Simulation summary

According to rVV10, MnCl2 (space group Cmc21) has a volume of 22.6 Å³ per atom.
At the MACE-MPA-0 (machine-learned potential) level, Bi3SbTe6 (space group R-3m) (R-3m order with 17% unlike pairs) (remark: doubtful: it includes the strain energy of another functional's geometry) shows an energy relative to the R3m order of 0.286 meV/atom.
According to PBEsol, Pb2GeSe4 (space group P21/m) has a volume of 26.9 Å³ per atom.
At the MS2 level, antiperovskite Li3SeH shows a volume of 12.0 Å³ per atom.
At the SOGGA level, La4GePTe2 (space group Cmmm) shows a density of states within about 0.4 eV of the Fermi level of 0.393 states/eV per atom.
At the PBE0 level, SeO2 (space group Pmc21) (+0.75% biaxial strain in the (100) plane) shows an onset of strong absorption (10 per μm) of 6.414 eV, a reflectance at 589 nm of 10.29 %, a refractive index at 589 nm of 1.945, an extinction coefficient at 589 nm of 0.000, a refractive index at 193 nm of 3.010 and an extinction coefficient at 193 nm of 0.147. Experiment gives unstrained SeO2 (P42/mbc) a refractive index of 1.76 (at 589 nm).
According to LDA, Sr2MgHg3 (space group Cm) has a density of states within about 0.2 eV of the Fermi level of 0.656 states/eV per atom.
At the mTASK level, Sr2ZrHfO6 (space group Fm-3m) (on the lattice of Sr2ZrTiO6) shows a mean electron mass of 0.48 electron masses.